First-principles data

## PbMgSnSe3 [C2, No. 5]
r2SCANh results
energy at which optical absorption first reaches 10 per micrometre: 1.996 eV
spectral reflectance at 589 nm: 41.54 %
n(589 nm): 4.527
extinction coefficient at 589 nm: 0.656
n(193 nm): 1.324
extinction coefficient at 193 nm: 1.702

## FeSi-type OsSi [P213, No. 198]
DFT (PBEsol) results
energy at which optical absorption first reaches 10 per micrometre: 0.938 eV
spectral reflectance at 589 nm: 46.83 %
n(589 nm): 4.473
extinction coefficient at 193 nm: 2.475

## ZnCd4Se2S3 [C2, No. 5]
PBEsol+D3 results
energy at which optical absorption first reaches 10 per micrometre: 2.491 eV
spectral reflectance at 589 nm: 23.21 %
n(589 nm): 2.811
extinction coefficient at 589 nm: 0.345
n(193 nm): 1.947
extinction coefficient at 193 nm: 1.608

## GaGeS3 [P-31m]
HSE06+D3 results
energy at which optical absorption first reaches 10 per micrometre: 2.991 eV
spectral reflectance at 589 nm: 22.40 %
n(589 nm): 2.797
extinction coefficient at 589 nm: 0.000
n(193 nm): 2.679
extinction coefficient at 193 nm: 1.603

## InAlGa3Sb5 [Cm]
MGGAC results
energy at which optical absorption first reaches 10 per micrometre: 2.327 eV
spectral reflectance at 589 nm: 35.61 %
n(589 nm): 3.947
n(193 nm): 0.970
extinction coefficient at 193 nm: 2.391

## Ca2MgTeS2 [Immm, No. 71]
HSE06 hybrid DFT results
energy at which optical absorption first reaches 10 per micrometre: 4.052 eV
spectral reflectance at 589 nm: 17.16 %
n(589 nm): 2.414
extinction coefficient at 589 nm: 0.000
n(193 nm): 2.562
extinction coefficient at 193 nm: 1.552

## Ca2CdPSb [Cmc21, No. 36]
HSE06 hybrid DFT results
energy at which optical absorption first reaches 10 per micrometre: 2.223 eV
spectral reflectance at 589 nm: 33.65 %
n(589 nm): 3.719
extinction coefficient at 589 nm: 0.387
n(193 nm): 1.192
extinction coefficient at 193 nm: 1.889

## Ba2MgH6 [P-3m1, No. 164]
TASK results
energy at which optical absorption first reaches 10 per micrometre: 5.223 eV
spectral reflectance at 589 nm: 10.06 %
n(589 nm): 1.929
extinction coefficient at 589 nm: 0.000
n(193 nm): 2.309
extinction coefficient at 193 nm: 1.039

## Al2Ga4AsP5 [P1, No. 1]
HSE06 hybrid DFT results
energy at which optical absorption first reaches 10 per micrometre: 3.440 eV
spectral reflectance at 589 nm: 26.85 %
n(589 nm): 3.151
extinction coefficient at 589 nm: 0.000
n(193 nm): 2.041
extinction coefficient at 193 nm: 3.112

## ordered Zn0.5Cd0.5Se [Pmn21, No. 31]
MVS results
energy at which optical absorption first reaches 10 per micrometre: 3.694 eV
spectral reflectance at 589 nm: 17.77 %
n(589 nm): 2.457
extinction coefficient at 589 nm: 0.001
n(193 nm): 2.230
extinction coefficient at 193 nm: 1.466

## YCuSnS3 [Ama2, No. 40]
HSE06 hybrid DFT results
energy at which optical absorption first reaches 10 per micrometre: 3.115 eV
spectral reflectance at 589 nm: 25.87 %
n(589 nm): 3.070
extinction coefficient at 589 nm: 0.000
n(193 nm): 2.159
extinction coefficient at 193 nm: 1.926

## Yb2O2S [P-3m1, No. 164]
r2SCAN meta-GGA results
energy at which optical absorption first reaches 10 per micrometre: 5.084 eV
spectral reflectance at 589 nm: 15.04 %
n(589 nm): 2.267
extinction coefficient at 589 nm: 0.000
n(193 nm): 2.836
extinction coefficient at 193 nm: 0.909

## ferroelectric orthorhombic HfO2, magnesium atom occupying a hafnium lattice site (Mg(Hf)), 1 of 8 replaced
r2SCAN meta-GGA results
energy at which optical absorption first reaches 10 per micrometre: 0.838 eV
spectral reflectance at 589 nm: 11.49 %
n(589 nm): 1.968
extinction coefficient at 589 nm: 0.290
n(193 nm): 2.692
extinction coefficient at 193 nm: 0.544

## ZnAlNO [Pca21, No. 29]
HSE06 hybrid DFT results
energy at which optical absorption first reaches 10 per micrometre: 4.762 eV
spectral reflectance at 589 nm: 10.61 %
n(589 nm): 1.966
extinction coefficient at 589 nm: 0.000
n(193 nm): 2.211
extinction coefficient at 193 nm: 0.340

## Mo3WS4Se4 [Pm, No. 6]
rev-vdW-DF2 results
energy at which optical absorption first reaches 10 per micrometre: 1.800 eV
spectral reflectance at 589 nm: 46.47 %
n(589 nm): 5.108
extinction coefficient at 589 nm: 0.929
n(193 nm): 1.433
extinction coefficient at 193 nm: 2.158

## Sc4Si3GeO14 [R-3m, No. 166]
r2SCAN meta-GGA results
energy at which optical absorption first reaches 10 per micrometre: 5.190 eV
spectral reflectance at 589 nm: 12.20 %
n(589 nm): 2.074
extinction coefficient at 589 nm: 0.000
n(193 nm): 2.387
extinction coefficient at 193 nm: 0.974